Calculations on the reaction SiHCH2CHCH2* → CH2CHCH2* + SiH* on Si-terminated MnP-type RhSi(011) (axes b < a < c) with r2SCAN+rVV10//rev-vdW-DF2 (remark: the same calculation in rev-vdW-DF2 missed its lab check) yield a barrier height from the adsorbed reactant to the transition state of 0.49 eV.
With r2SCAN meta-GGA, we obtain for the Σ25 (430)/[001] symmetric tilt boundary in a bcc Nb bicrystal (remark: may depend on the cell's size) a largest cavity radius, center to nearest nucleus of 2.07 Å.
With r2SCAN+rVV10, we obtain for Co_5 cluster on the bare buckled-dimer Si(100) surface in its p(2×2) cell (lowest-energy structure found, unreacted with the surface) (remark: this method missed its lab check; an atom lies within the surface; rests on an intact structure that is metastable against reacting with the surface; its magnetic state differs between methods) an island binding energy per atom with respect to well-separated adatoms (> 0 if bound) of 0.35 eV, an E_bind per atom, free-atom reference (positive = stable) of 4.20 eV and a ΔE of fission into supported clusters of size 3 and 2 of 1.64 eV.
With DFT-LDA, we obtain for wz-Al0.67Sc0.33N with a cation-site B concentration of 16.7% (biaxially strained (-2%) (0001) film, single Al24Sc16B8N48 SQS, coherent polarization reversal through the layered hexagonal phase) (remark: the same calculation in r2SCAN+rVV10 missed its lab check; real films switch at far lower fields) an intrinsic coercive field from the maximum slope of the switching path, forward of 30.6 MV/cm and an intrinsic E_c from the steepest slope of the path (backward) of 23.7 MV/cm.